Relaxed structures from a DFT study of an N vacancy near the interface of pseudomorphic Al0.5Ga0.5N on GaN(0001)

They can include metastable forms and reference structures, such as a clean host or a free molecule. Learned potentials proposed many of the starting structures, and made any amorphous part.

A periodic cell (Al40Ga120N159, net moment 1 μB), relaxed in r2SCAN:
319
Lattice="12.7344 0 0 0 11.0283 0 0 0 25.6158" pbc="T T T"
N 0 1.84 0.727
N 3.18 1.838 0.681
N 6.367 1.84 0.727
N 9.547 1.838 0.681
N 1.589 4.595 0.682
N 4.775 4.597 0.728
N 7.955 4.595 0.681
N 11.143 4.597 0.726
N 3.184 7.354 0.728
N 6.363 7.352 0.683
N 9.551 7.354 0.726
N 12.731 7.352 0.68
N 1.592 10.111 0.727
N 4.772 10.109 0.682
N 7.959 10.111 0.727
N 11.139 10.109 0.68
Ga 4.768 0.917 1.339
Ga 11.135 0.917 1.337
Ga 0.003 3.681 1.35
Ga 3.176 3.674 1.338
Ga 9.543 3.675 1.337
Ga 1.585 6.432 1.339
Ga 7.952 6.431 1.338
Ga 11.146 6.438 1.349
Ga 6.359 9.189 1.339
Ga 9.554 9.195 1.349
Ga 12.727 9.188 1.337
Ga 1.595 0.923 1.35
Ga 7.962 0.923 1.35
Ga 6.37 3.68 1.351
Ga 4.778 6.437 1.352
Ga 3.187 9.195 1.351
N 1.588 0.924 3.305
N 4.767 0.922 3.299
N 7.954 0.924 3.305
N 11.135 0.922 3.297
N 3.177 3.679 3.297
N 6.362 3.681 3.306
N 9.543 3.68 3.295
N 12.731 3.683 3.304
N 1.585 6.438 3.299
N 4.771 6.438 3.307
N 7.951 6.437 3.297
N 11.14 6.44 3.304
N 3.18 9.196 3.306
N 6.359 9.194 3.299
N 9.547 9.196 3.304
N 12.728 9.194 3.296
Ga 3.179 1.843 3.938
Ga 6.359 1.841 3.935
Ga 9.545 1.843 3.934
Ga 12.728 1.843 3.932
Ga 1.589 4.601 3.937
Ga 4.768 4.599 3.936
Ga 7.953 4.6 3.936
Ga 11.136 4.601 3.93
Ga 3.178 7.358 3.937
Ga 6.362 7.357 3.938
Ga 9.544 7.356 3.933
Ga 12.731 7.359 3.938
Ga 1.586 10.113 3.934
Ga 4.77 10.115 3.942
Ga 7.952 10.113 3.933
Ga 11.139 10.113 3.936
N 3.174 1.845 5.895
N 6.354 1.844 5.895
N 9.539 1.846 5.889
N 12.724 1.847 5.89
N 1.587 4.604 5.893
N 4.764 4.602 5.895
N 7.949 4.603 5.892
N 11.132 4.606 5.887
N 3.175 7.363 5.897
N 6.358 7.359 5.895
N 9.542 7.36 5.891
N 12.728 7.363 5.896
N 1.584 10.118 5.892
N 4.765 10.117 5.901
N 7.95 10.116 5.891
N 11.137 10.114 5.892
Ga 1.581 0.927 6.526
Ga 4.762 0.928 6.535
Ga 7.947 0.926 6.525
Ga 11.13 0.925 6.519
Ga 3.174 3.681 6.533
Ga 6.357 3.683 6.528
Ga 9.542 3.685 6.522
Ga 12.725 3.688 6.519
Ga 1.584 6.442 6.529
Ga 4.766 6.44 6.529
Ga 7.951 6.441 6.526
Ga 11.135 6.444 6.526
Ga 3.17 9.201 6.538
Ga 6.358 9.197 6.528
Ga 9.542 9.198 6.526
Ga 12.73 9.201 6.534
N 1.573 0.934 8.483
N 4.753 0.93 8.496
N 7.942 0.927 8.483
N 11.122 0.925 8.47
N 3.171 3.677 8.493
N 6.354 3.685 8.487
N 9.54 3.688 8.478
N 12.722 3.697 8.473
N 1.583 6.445 8.485
N 4.763 6.441 8.489
N 7.95 6.442 8.482
N 11.136 6.451 8.484
N -0.001 9.208 8.494
N 3.164 9.208 8.501
N 6.356 9.198 8.485
N 9.541 9.2 8.484
Ga 3.155 1.841 9.139
Ga 6.351 1.846 9.119
Ga 9.536 1.849 9.109
Ga 12.709 1.856 9.092
Ga 1.582 4.607 9.115
Ga 4.761 4.601 9.123
Ga 7.949 4.605 9.115
Ga 11.129 4.611 9.112
Ga 3.171 7.364 9.123
Ga 6.358 7.36 9.118
Ga 9.54 7.362 9.119
Ga 12.729 7.369 9.123
Ga 4.766 10.117 9.122
Ga 7.948 10.117 9.119
Ga 11.135 10.119 9.116
Ga 1.579 10.141 9.152
N 12.671 1.879 11.031
N 3.145 1.833 11.115
N 6.345 1.842 11.078
N 9.527 1.852 11.063
N 1.587 4.609 11.07
N 4.757 4.596 11.084
N 7.947 4.604 11.07
N 11.12 4.622 11.069
N 0.002 7.377 11.08
N 3.173 7.366 11.079
N 6.361 7.357 11.074
N 9.539 7.363 11.077
N 4.773 10.114 11.075
N 7.95 10.114 11.078
N 11.141 10.118 11.071
N 1.581 10.171 11.13
Ga 4.757 0.917 11.713
Ga 7.945 0.926 11.701
Ga 11.113 0.929 11.696
Ga 3.165 3.677 11.723
Ga 6.358 3.682 11.704
Ga 9.539 3.687 11.709
Ga 12.714 3.706 11.687
Ga 1.585 6.444 11.718
Ga 4.767 6.439 11.707
Ga 7.952 6.439 11.715
Ga 11.139 6.457 11.706
Ga 0.003 9.215 11.739
Ga 3.176 9.207 11.718
Ga 6.361 9.192 11.718
Ga 9.549 9.201 11.705
Ga 1.499 1 11.81
N 0.018 3.733 13.639
N 4.764 0.883 13.678
N 8 0.936 13.655
N 11.111 0.902 13.662
N 3.14 3.611 13.693
N 6.402 3.687 13.658
N 9.521 3.664 13.676
N 1.571 6.409 13.684
N 4.816 6.425 13.661
N 7.936 6.414 13.682
N 11.184 6.474 13.658
N 0.019 9.207 13.703
N 3.26 9.161 13.66
N 6.353 9.165 13.685
N 9.6 9.214 13.658
Ga 0.054 1.833 14.143
Al 3.227 1.791 14.29
Ga 6.387 1.835 14.276
Al 9.561 1.844 14.257
Al 1.589 4.59 14.26
Ga 4.779 4.575 14.279
Al 7.962 4.595 14.262
Ga 11.138 4.613 14.271
Ga 3.197 7.329 14.283
Al 6.373 7.342 14.264
Al 0.022 7.37 14.266
Ga 9.559 7.36 14.276
Al 4.789 10.09 14.27
Ga 7.975 10.107 14.274
Al 11.169 10.115 14.261
Ga 1.698 10.172 14.311
N 0.068 1.834 16.153
N 3.16 1.807 16.164
N 6.406 1.845 16.234
N 9.53 1.814 16.151
N 1.568 4.569 16.153
N 4.811 4.598 16.235
N 7.931 4.569 16.157
N 11.179 4.604 16.228
N 6.341 7.323 16.16
N 12.709 7.323 16.16
N 3.225 7.351 16.241
N 9.588 7.364 16.235
N 4.753 10.076 16.165
N 7.999 10.12 16.233
N 11.121 10.082 16.156
N 1.635 10.09 16.284
Al 1.606 0.896 16.787
Ga 4.784 0.896 16.811
Al 7.978 0.914 16.797
Ga 11.16 0.91 16.771
Al 0.016 3.659 16.768
Ga 3.179 3.667 16.805
Al 6.38 3.669 16.801
Ga 9.551 3.665 16.799
Ga 1.59 6.42 16.806
Al 4.79 6.423 16.803
Ga 7.96 6.421 16.804
Al 11.155 6.427 16.797
Al 3.205 9.169 16.817
Ga 6.373 9.175 16.806
Al 9.566 9.188 16.798
Ga 12.732 9.17 16.808
N 1.632 0.933 18.685
N 8.003 0.933 18.691
N 11.124 0.897 18.741
N 0.041 3.68 18.669
N 6.409 3.688 18.694
N 4.819 6.443 18.696
N 11.184 6.445 18.691
N 3.233 9.197 18.707
N 9.594 9.205 18.692
N 4.751 0.892 18.765
N 3.158 3.649 18.762
N 9.525 3.651 18.759
N 1.565 6.405 18.765
N 7.934 6.408 18.763
N 6.345 9.164 18.765
N 12.705 9.161 18.769
Ga 0.016 1.834 19.329
Al 3.183 1.827 19.331
Ga 6.384 1.835 19.334
Al 9.558 1.829 19.323
Al 1.589 4.581 19.326
Ga 4.79 4.59 19.335
Al 7.962 4.586 19.332
Ga 11.16 4.589 19.324
Al 0.001 7.341 19.334
Ga 3.198 7.343 19.339
Al 6.37 7.342 19.335
Ga 9.566 7.35 19.332
Ga 1.606 10.105 19.327
Al 4.781 10.097 19.339
Ga 7.976 10.107 19.333
Al 11.146 10.103 19.326
N 3.152 1.811 21.223
N 9.522 1.812 21.218
N 1.558 4.567 21.219
N 7.928 4.569 21.224
N 6.336 7.326 21.226
N 12.703 7.326 21.226
N 4.746 10.084 21.229
N 11.111 10.087 21.22
N 0.036 1.851 21.29
N 6.404 1.851 21.295
N 4.81 4.607 21.296
N 11.18 4.607 21.288
N 3.219 7.363 21.299
N 9.587 7.366 21.294
N 1.628 10.123 21.292
N 7.995 10.123 21.294
Al 1.6 0.916 21.863
Ga 4.771 0.909 21.865
Al 7.969 0.917 21.863
Ga 11.138 0.91 21.863
Al 0.008 3.673 21.864
Ga 3.177 3.665 21.863
Al 6.376 3.674 21.866
Ga 9.547 3.665 21.86
Ga 1.586 6.421 21.864
Al 4.784 6.43 21.867
Ga 7.955 6.423 21.864
Al 11.151 6.43 21.863
Al 3.192 9.188 21.865
Ga 6.364 9.18 21.866
Al 9.56 9.189 21.863
Ga 12.729 9.181 21.86
N 1.629 0.938 23.759
N 4.742 0.898 23.824
N 7.997 0.938 23.759
N 11.11 0.898 23.822
N 0.037 3.695 23.759
N 3.15 3.654 23.822
N 6.405 3.695 23.76
N 9.518 3.654 23.82
N 1.559 6.41 23.823
N 7.926 6.411 23.823
N 4.813 6.452 23.762
N 11.18 6.451 23.758
N 3.221 9.209 23.76
N 6.335 9.168 23.825
N 9.589 9.209 23.759
N 12.701 9.169 23.821
Ga 0.006 1.839 24.391
Al 3.182 1.835 24.399
Ga 6.374 1.839 24.391
Al 9.549 1.835 24.398
Al 1.59 4.592 24.399
Ga 4.781 4.596 24.391
Al 7.957 4.592 24.398
Ga 11.149 4.596 24.39
Al 6.366 7.349 24.4
Al 12.732 7.349 24.397
Ga 3.189 7.353 24.391
Ga 9.557 7.353 24.39
Ga 1.598 10.11 24.39
Al 4.774 10.106 24.399
Ga 7.966 10.111 24.391
Al 11.141 10.106 24.398

A periodic cell (Al40Ga120N159, net moment 1 μB), relaxed in r2SCAN:
319
Lattice="12.7344 0 0 0 11.0283 0 0 0 25.6158" pbc="T T T"
N 0.001 1.839 0.726
N 3.181 1.837 0.681
N 6.368 1.839 0.727
N 9.548 1.837 0.681
N 1.589 4.594 0.68
N 4.776 4.595 0.727
N 7.956 4.594 0.682
N 11.143 4.595 0.726
N 3.184 7.353 0.727
N 6.364 7.351 0.68
N 9.552 7.353 0.726
N 12.732 7.351 0.681
N 1.593 10.11 0.726
N 4.773 10.108 0.681
N 7.96 10.11 0.726
N 11.14 10.108 0.68
Ga 1.596 0.922 1.349
Ga 4.769 0.916 1.337
Ga 11.136 0.916 1.337
Ga 0.004 3.679 1.349
Ga 3.177 3.672 1.337
Ga 9.545 3.672 1.338
Ga 1.585 6.428 1.337
Ga 4.78 6.435 1.349
Ga 7.953 6.429 1.337
Ga 11.146 6.435 1.349
Ga 3.188 9.193 1.349
Ga 6.361 9.187 1.337
Ga 9.555 9.193 1.349
Ga 12.728 9.187 1.337
Ga 7.963 0.922 1.35
Ga 6.371 3.678 1.351
N 1.594 0.915 3.304
N 4.774 0.914 3.297
N 7.961 0.916 3.306
N 11.141 0.914 3.296
N 0.002 3.672 3.304
N 3.181 3.67 3.297
N 6.369 3.672 3.306
N 9.549 3.67 3.299
N 1.59 6.425 3.296
N 4.778 6.428 3.304
N 7.957 6.427 3.297
N 11.144 6.428 3.304
N 3.186 9.186 3.304
N 6.366 9.185 3.296
N 9.553 9.187 3.304
N 12.732 9.184 3.297
Ga -0.001 1.832 3.933
Ga 3.185 1.833 3.937
Ga 6.367 1.832 3.935
Ga 9.553 1.833 3.939
Ga 1.592 4.588 3.939
Ga 4.774 4.588 3.935
Ga 7.96 4.59 3.937
Ga 11.143 4.588 3.935
Ga 0.001 7.346 3.934
Ga 3.183 7.345 3.93
Ga 6.368 7.348 3.936
Ga 9.55 7.347 3.932
Ga 1.591 10.104 3.932
Ga 4.777 10.106 3.936
Ga 7.959 10.104 3.933
Ga 11.143 10.107 3.936
N 0.002 1.828 5.891
N 3.185 1.828 5.894
N 6.368 1.828 5.895
N 9.554 1.829 5.897
N 1.593 4.582 5.898
N 4.774 4.583 5.894
N 7.961 4.587 5.894
N 11.145 4.583 5.895
N 0.001 7.34 5.889
N 3.185 7.34 5.887
N 6.369 7.344 5.892
N 9.552 7.344 5.891
N 1.593 10.099 5.89
N 4.779 10.104 5.892
N 7.96 10.102 5.892
N 11.142 10.104 5.892
Ga 1.592 0.909 6.525
Ga 4.775 0.912 6.532
Ga 7.961 0.911 6.53
Ga 11.148 0.912 6.534
Ga 0.001 3.661 6.536
Ga 3.184 3.663 6.533
Ga 6.368 3.666 6.528
Ga 9.552 3.667 6.529
Ga 1.593 6.422 6.523
Ga 4.777 6.422 6.524
Ga 7.961 6.425 6.526
Ga 11.143 6.422 6.525
Ga 3.188 9.178 6.517
Ga 6.369 9.182 6.525
Ga 9.552 9.182 6.526
Ga 12.732 9.179 6.519
N 1.594 0.898 8.483
N 4.772 0.911 8.492
N 7.963 0.91 8.49
N 11.154 0.912 8.495
N 0.003 3.651 8.499
N 3.183 3.654 8.494
N 6.37 3.663 8.487
N 9.552 3.663 8.486
N 1.593 6.418 8.478
N 4.779 6.417 8.482
N 7.961 6.423 8.482
N 11.142 6.416 8.483
N 3.194 9.171 8.472
N 6.371 9.18 8.481
N 9.552 9.18 8.484
N 12.728 9.172 8.47
Ga 3.173 1.815 9.136
Ga 6.368 1.826 9.123
Ga 9.559 1.828 9.125
Ga 1.593 4.583 9.119
Ga 4.776 4.579 9.119
Ga 7.962 4.585 9.118
Ga 11.144 4.579 9.122
Ga 0.001 7.337 9.11
Ga 3.185 7.335 9.111
Ga 6.37 7.342 9.114
Ga 9.552 7.341 9.118
Ga 1.593 10.081 9.092
Ga 4.779 10.098 9.113
Ga 7.961 10.098 9.119
Ga 11.146 10.1 9.117
Ga 0.019 1.812 9.151
N 1.593 10.038 11.03
N 0.045 1.797 11.129
N 3.164 1.809 11.111
N 6.365 1.825 11.085
N 9.566 1.829 11.082
N 1.593 4.585 11.072
N 4.772 4.575 11.078
N 7.963 4.588 11.074
N 11.144 4.575 11.078
N 3.188 7.324 11.067
N 6.37 7.344 11.07
N 9.551 7.343 11.077
N 12.733 7.329 11.064
N 4.782 10.102 11.068
N 7.96 10.101 11.078
N 11.147 10.105 11.071
Ga 4.77 0.906 11.72
Ga 7.968 0.913 11.707
Ga 11.16 0.911 11.739
Ga 0.008 3.659 11.716
Ga 3.175 3.663 11.71
Ga 6.37 3.667 11.705
Ga 9.551 3.667 11.72
Ga 1.59 6.421 11.711
Ga 4.78 6.418 11.701
Ga 7.959 6.426 11.715
Ga 11.143 6.419 11.705
Ga 3.197 9.161 11.687
Ga 6.369 9.182 11.713
Ga 9.557 9.186 11.705
Ga 12.727 9.164 11.697
Ga 1.617 0.802 11.807
N 3.243 9.185 13.639
N 4.707 0.914 13.691
N 7.995 0.947 13.662
N 11.154 0.927 13.702
N 3.146 3.678 13.677
N 6.397 3.696 13.659
N 9.515 3.667 13.686
N 0.01 3.75 13.658
N 1.562 6.425 13.678
N 7.928 6.423 13.682
N 4.812 6.451 13.655
N 11.169 6.471 13.657
N 6.34 9.184 13.68
N 9.588 9.227 13.658
N 12.702 9.179 13.663
Ga 1.613 10.168 14.143
Ga 6.367 1.845 14.278
Al 9.569 1.849 14.269
Ga 0.097 1.894 14.312
Al 3.171 1.894 14.289
Al 1.579 4.61 14.267
Ga 4.784 4.606 14.276
Al 7.957 4.602 14.265
Ga 11.128 4.619 14.281
Ga 3.186 7.349 14.272
Al 0.003 7.364 14.258
Al 6.368 7.361 14.261
Ga 9.551 7.37 14.274
Al 4.773 10.112 14.258
Ga 7.965 10.119 14.276
Al 11.155 10.131 14.262
N 3.145 1.831 16.163
N 9.509 1.832 16.162
N 6.39 1.865 16.234
N 1.55 4.591 16.162
N 4.798 4.623 16.234
N 7.919 4.587 16.16
N 11.161 4.634 16.24
N 6.33 7.343 16.156
N 3.208 7.383 16.229
N 9.574 7.384 16.233
N 12.699 7.351 16.153
N 4.743 10.102 16.151
N 7.985 10.138 16.235
N 11.105 10.105 16.156
N 1.622 10.171 16.154
N 0.001 1.886 16.285
Al 1.577 0.944 16.786
Ga 4.767 0.92 16.804
Al 7.959 0.933 16.799
Ga 11.121 0.928 16.809
Ga 3.166 3.694 16.81
Al 6.366 3.69 16.801
Ga 9.537 3.684 16.808
Al 12.725 3.706 16.816
Ga 1.579 6.446 16.802
Al 4.775 6.45 16.798
Ga 7.947 6.44 16.803
Al 11.142 6.456 16.799
Ga -0.001 9.213 16.772
Al 3.177 9.216 16.767
Ga 6.357 9.195 16.801
Al 9.553 9.206 16.798
N 1.623 0.949 18.684
N 7.988 0.95 18.693
N 0.029 3.717 18.706
N 6.396 3.706 18.694
N 4.806 6.464 18.691
N 11.173 6.469 18.693
N 3.208 9.226 18.669
N 9.582 9.221 18.692
N 12.705 9.188 18.741
N 4.738 0.91 18.76
N 11.101 0.909 18.77
N 3.146 3.668 18.764
N 9.514 3.668 18.767
N 1.556 6.427 18.761
N 7.923 6.425 18.762
N 6.33 9.181 18.76
Al 3.172 1.844 19.329
Al 9.54 1.845 19.336
Ga 0.001 1.854 19.326
Ga 6.37 1.852 19.334
Al 1.583 4.607 19.337
Ga 4.778 4.611 19.334
Al 7.949 4.603 19.334
Ga 11.143 4.615 19.338
Ga 3.186 7.373 19.325
Al 6.359 7.359 19.331
Ga 9.553 7.368 19.333
Al 12.727 7.366 19.325
Ga 1.595 10.127 19.328
Al 4.763 10.115 19.324
Ga 7.962 10.124 19.332
Al 11.137 10.116 19.327
N 3.144 1.825 21.222
N 9.51 1.825 21.227
N 1.554 4.584 21.227
N 7.919 4.582 21.225
N 6.328 7.339 21.223
N 12.696 7.342 21.219
N 4.734 10.095 21.218
N 11.106 10.094 21.221
N 0.028 1.864 21.291
N 6.394 1.863 21.295
N 4.803 4.621 21.294
N 11.169 4.623 21.298
N 3.212 7.381 21.288
N 9.578 7.378 21.294
N 1.62 10.135 21.29
N 7.987 10.134 21.294
Al 1.592 0.929 21.863
Ga 4.762 0.919 21.862
Al 7.959 0.928 21.866
Ga 11.131 0.92 21.861
Al 0.001 3.686 21.863
Ga 3.171 3.678 21.864
Al 6.368 3.685 21.866
Ga 9.538 3.678 21.866
Ga 1.58 6.438 21.861
Al 4.776 6.444 21.863
Ga 7.947 6.435 21.864
Al 11.144 6.445 21.864
Al 3.184 9.2 21.864
Ga 6.354 9.192 21.861
Al 9.553 9.2 21.864
Ga 12.723 9.193 21.863
N 1.625 0.943 23.758
N 4.738 0.902 23.821
N 7.992 0.943 23.76
N 11.106 0.902 23.821
N 0.034 3.701 23.759
N 3.147 3.659 23.823
N 6.401 3.701 23.76
N 9.514 3.66 23.824
N 1.555 6.418 23.821
N 7.922 6.417 23.823
N 4.808 6.458 23.758
N 11.177 6.459 23.759
N 3.217 9.215 23.758
N 6.33 9.174 23.821
N 9.585 9.215 23.759
N 12.698 9.174 23.822
Ga 0.003 1.844 24.389
Al 3.179 1.839 24.398
Ga 6.37 1.844 24.391
Al 9.546 1.839 24.398
Al 1.587 4.597 24.397
Ga 4.778 4.601 24.39
Al 7.954 4.596 24.399
Ga 11.146 4.602 24.39
Ga 3.186 7.359 24.39
Al 6.362 7.354 24.398
Ga 9.554 7.359 24.39
Al 12.73 7.354 24.399
Ga 1.595 10.116 24.39
Al 4.771 10.111 24.398
Ga 7.962 10.115 24.39
Al 11.138 10.111 24.398

A periodic cell (Al40Ga120N159, charge +1), relaxed in r2SCAN:
319
Lattice="12.7344 0 0 0 11.0283 0 0 0 25.6158" pbc="T T T"
N 0.001 1.84 0.731
N 3.181 1.838 0.686
N 6.368 1.84 0.731
N 9.549 1.838 0.684
N 1.589 4.595 0.685
N 4.776 4.597 0.731
N 7.957 4.595 0.684
N 11.144 4.597 0.73
N 3.184 7.354 0.731
N 6.364 7.352 0.684
N 9.552 7.354 0.729
N 12.732 7.352 0.685
N 1.593 10.111 0.731
N 4.773 10.109 0.685
N 7.96 10.111 0.73
N 11.14 10.109 0.684
Ga 4.769 0.917 1.341
Ga 11.136 0.917 1.34
Ga 3.177 3.674 1.341
Ga 9.545 3.674 1.34
Ga 1.586 6.431 1.341
Ga 7.953 6.431 1.339
Ga 6.361 9.188 1.34
Ga 12.728 9.188 1.34
Ga 1.596 0.923 1.353
Ga 7.963 0.923 1.352
Ga 0.005 3.68 1.353
Ga 6.372 3.68 1.352
Ga 4.78 6.437 1.352
Ga 11.147 6.437 1.352
Ga 3.188 9.194 1.353
Ga 9.555 9.194 1.351
N 1.592 0.92 3.31
N 4.771 0.918 3.302
N 7.959 0.921 3.308
N 11.139 0.918 3.301
N 0.001 3.677 3.309
N 3.18 3.675 3.302
N 6.367 3.677 3.309
N 9.548 3.675 3.3
N 1.589 6.432 3.302
N 4.775 6.434 3.309
N 7.955 6.433 3.299
N 11.143 6.434 3.308
N 3.184 9.192 3.309
N 6.363 9.19 3.301
N 9.551 9.192 3.307
N 12.731 9.19 3.301
Ga 3.183 1.839 3.937
Ga 6.364 1.838 3.933
Ga 9.55 1.839 3.936
Ga 12.732 1.838 3.933
Ga 1.591 4.595 3.938
Ga 4.773 4.595 3.934
Ga 7.958 4.596 3.935
Ga 11.14 4.595 3.932
Ga -0.001 7.353 3.936
Ga 3.181 7.352 3.933
Ga 6.367 7.353 3.935
Ga 9.548 7.352 3.931
Ga 1.589 10.109 3.933
Ga 4.774 10.111 3.938
Ga 7.957 10.109 3.931
Ga 11.142 10.11 3.936
N 3.181 1.838 5.899
N 6.363 1.837 5.896
N 9.549 1.838 5.896
N 12.732 1.837 5.896
N 1.591 4.594 5.9
N 4.771 4.594 5.897
N 7.957 4.595 5.894
N 11.141 4.594 5.894
N 3.181 7.353 5.896
N 6.365 7.352 5.895
N 9.548 7.351 5.892
N 12.733 7.352 5.897
N 1.589 10.109 5.897
N 4.772 10.111 5.899
N 7.956 10.109 5.893
N 11.141 10.109 5.897
Ga 1.589 0.919 6.522
Ga 4.772 0.92 6.527
Ga 7.956 0.918 6.522
Ga 11.14 0.919 6.523
Ga 3.182 3.675 6.527
Ga 6.365 3.676 6.522
Ga 9.548 3.676 6.522
Ga 12.731 3.675 6.524
Ga 1.59 6.433 6.523
Ga 4.773 6.433 6.522
Ga 7.957 6.433 6.521
Ga 11.139 6.433 6.521
Ga 3.18 9.19 6.524
Ga 6.365 9.19 6.522
Ga 9.547 9.189 6.521
Ga 12.732 9.19 6.523
N 1.587 0.918 8.492
N 4.767 0.921 8.495
N 7.954 0.918 8.485
N 11.14 0.919 8.488
N 3.18 3.67 8.495
N 6.364 3.676 8.486
N 9.548 3.676 8.482
N 12.732 3.672 8.492
N 1.589 6.432 8.484
N 4.771 6.433 8.486
N 7.956 6.433 8.482
N 11.139 6.431 8.485
N 3.178 9.191 8.492
N 6.363 9.19 8.482
N 9.546 9.188 8.483
N 12.732 9.19 8.488
Ga 3.175 1.834 9.118
Ga 6.364 1.839 9.112
Ga 9.546 1.839 9.108
Ga 12.73 1.834 9.111
Ga 1.589 4.597 9.11
Ga 4.774 4.595 9.112
Ga 7.958 4.597 9.109
Ga 11.137 4.594 9.112
Ga 12.732 7.35 9.108
Ga 3.179 7.35 9.112
Ga 6.367 7.352 9.109
Ga 9.546 7.35 9.112
Ga 1.586 10.109 9.111
Ga 4.775 10.108 9.11
Ga 7.955 10.107 9.111
Ga 11.137 10.107 9.108
N 3.166 1.829 11.112
N 6.36 1.838 11.077
N 9.549 1.839 11.069
N 12.73 1.83 11.095
N 1.591 4.597 11.073
N 4.77 4.593 11.078
N 7.959 4.596 11.07
N 11.139 4.59 11.077
N 9.546 7.348 11.075
N -0.001 7.351 11.069
N 3.177 7.353 11.077
N 6.367 7.353 11.069
N 1.582 10.111 11.095
N 4.775 10.11 11.072
N 7.953 10.107 11.074
N 11.138 10.107 11.068
Ga 1.573 0.909 11.717
Ga 4.779 0.913 11.703
Ga 7.958 0.918 11.695
Ga 11.125 0.91 11.702
Ga -0.001 3.681 11.694
Ga 3.179 3.685 11.703
Ga 6.369 3.679 11.698
Ga 9.545 3.675 11.708
Ga 1.587 6.435 11.708
Ga 4.776 6.438 11.695
Ga 7.955 6.431 11.709
Ga 11.139 6.431 11.697
Ga 3.187 9.19 11.694
Ga 6.365 9.187 11.709
Ga 9.545 9.186 11.698
Ga 12.717 9.181 11.702
N 4.75 0.903 13.676
N 7.996 0.935 13.652
N 11.114 0.894 13.672
N 0.048 3.673 13.652
N 3.155 3.666 13.676
N 6.399 3.699 13.655
N 9.522 3.657 13.677
N 1.56 6.415 13.678
N 7.926 6.417 13.678
N 11.179 6.445 13.653
N 4.801 6.467 13.652
N 3.202 9.235 13.652
N 6.331 9.177 13.678
N 9.58 9.205 13.653
N 12.698 9.176 13.673
Ga 6.396 1.849 14.277
Al 9.55 1.842 14.262
Ga 12.722 1.826 14.26
Al 3.311 1.914 14.297
Al 1.592 4.6 14.265
Ga 4.795 4.622 14.277
Al 7.964 4.601 14.262
Ga 11.141 4.591 14.275
Al -0.001 7.346 14.262
Ga 9.551 7.349 14.274
Ga 3.177 7.358 14.276
Al 6.37 7.359 14.262
Ga 1.573 10.107 14.26
Al 4.779 10.11 14.266
Ga 7.96 10.107 14.275
Al 11.132 10.103 14.262
N 3.149 1.821 16.142
N 9.522 1.82 16.153
N 0.043 1.85 16.206
N 6.398 1.858 16.23
N 1.561 4.581 16.153
N 4.805 4.616 16.23
N 7.928 4.577 16.155
N 11.177 4.611 16.227
N 6.335 7.335 16.154
N 12.703 7.338 16.153
N 3.212 7.377 16.228
N 9.582 7.369 16.229
N 1.621 10.143 16.206
N 4.745 10.094 16.154
N 7.989 10.128 16.23
N 11.108 10.091 16.152
Al 1.598 0.924 16.8
Ga 4.782 0.907 16.814
Al 7.968 0.921 16.803
Ga 11.131 0.91 16.803
Al 0.008 3.685 16.795
Ga 3.175 3.691 16.814
Al 6.375 3.683 16.804
Ga 9.544 3.673 16.807
Ga 1.583 6.436 16.808
Al 4.782 6.443 16.802
Ga 7.952 6.43 16.806
Al 11.147 6.437 16.8
Al 3.193 9.198 16.795
Ga 6.364 9.185 16.808
Al 9.553 9.191 16.801
Ga 12.719 9.187 16.802
N 1.63 0.943 18.683
N 7.995 0.942 18.691
N 0.037 3.694 18.683
N 6.403 3.699 18.692
N 4.809 6.457 18.691
N 11.18 6.455 18.689
N 3.216 9.216 18.683
N 9.587 9.213 18.69
N 4.743 0.904 18.759
N 11.115 0.904 18.754
N 3.152 3.658 18.759
N 9.52 3.659 18.76
N 1.56 6.416 18.76
N 7.927 6.417 18.761
N 6.335 9.174 18.761
N 12.706 9.176 18.754
Ga 0.009 1.844 19.339
Al 3.18 1.838 19.339
Ga 6.378 1.846 19.34
Al 9.548 1.838 19.335
Al 1.586 4.594 19.336
Ga 4.786 4.604 19.34
Al 7.956 4.595 19.337
Ga 11.152 4.601 19.336
Ga 3.191 7.36 19.337
Al 6.363 7.352 19.337
Ga 9.559 7.358 19.338
Al 12.73 7.351 19.335
Ga 1.6 10.117 19.339
Al 4.77 10.107 19.336
Ga 7.968 10.115 19.339
Al 11.139 10.108 19.334
N 3.148 1.819 21.225
N 9.517 1.819 21.223
N 1.556 4.576 21.223
N 7.924 4.576 21.225
N 6.332 7.333 21.225
N 12.699 7.335 21.223
N 4.739 10.091 21.223
N 11.108 10.091 21.222
N 0.033 1.858 21.293
N 6.399 1.858 21.295
N 4.806 4.615 21.295
N 11.176 4.614 21.293
N 3.215 7.373 21.293
N 9.583 7.372 21.294
N 1.623 10.13 21.293
N 7.991 10.129 21.295
Al 1.597 0.924 21.872
Ga 4.767 0.915 21.87
Al 7.965 0.923 21.87
Ga 11.134 0.915 21.869
Al 0.005 3.681 21.87
Ga 3.174 3.673 21.87
Al 6.372 3.681 21.87
Ga 9.543 3.672 21.869
Ga 1.583 6.43 21.869
Al 4.78 6.439 21.87
Ga 7.95 6.43 21.869
Al 11.148 6.438 21.869
Al 3.188 9.195 21.871
Ga 6.358 9.187 21.869
Al 9.556 9.194 21.869
Ga 12.725 9.187 21.869
N 1.628 0.941 23.763
N 4.741 0.901 23.825
N 7.995 0.942 23.762
N 11.109 0.901 23.825
N 0.036 3.698 23.762
N 3.149 3.658 23.825
N 6.403 3.698 23.762
N 9.517 3.658 23.824
N 1.557 6.415 23.824
N 7.925 6.415 23.825
N 4.811 6.456 23.762
N 11.179 6.455 23.761
N 3.219 9.213 23.762
N 6.332 9.172 23.825
N 9.587 9.213 23.761
N 12.7 9.172 23.825
Ga 0.005 1.843 24.396
Al 3.18 1.838 24.404
Ga 6.372 1.843 24.395
Al 9.548 1.838 24.403
Al 1.589 4.595 24.403
Ga 4.78 4.6 24.396
Al 7.956 4.595 24.402
Ga 11.148 4.599 24.395
Ga 3.188 7.357 24.396
Al 6.364 7.352 24.402
Ga 9.556 7.357 24.394
Al 12.731 7.352 24.403
Ga 1.597 10.114 24.396
Al 4.772 10.109 24.403
Ga 7.964 10.114 24.395
Al 11.14 10.109 24.403
